Computed values

* K$_{4}$H$_{3}$Br in Pmmm, No. 47: DFT-LDA (remark: doubtful) hole conductivity effective mass (directional harmonic mean) 1.651 m₀
* greenockite (cadmium sulfide): HISS+SOC lowest optical-branch frequency at the BZ center (negative for an imaginary mode) 47.30 cm⁻¹